1. ScAg5 in C2/m, +2% biaxial strain in the (010) plane, other dimensions held: HSE06 hybrid DFT calculated band gap 0.0 eV